α-cristobalite SiO2 (101) with silanol number α_OH = 4.9 nm⁻² (single silanols), C atom (bonded to 3 H and C; one of 8 alike) of intact adsorbed Hf(OiPr)4, surface concentration Γ = 0.61 nm⁻² | r2SCAN ΔSCF on r2SCAN+rVV10 geometries (remark: its lab check passed, but had no case like this; at best metastable, as a reacted form is lower) | core-level C 1s binding energy (from the vacuum level of the adsorbate-free surface, calibrated to one measured line) 289.96 eV